Calculated properties

1. BaPtGaSnGe (Aem2): DFT-PBEsol average volume per atom 23 A^3/atom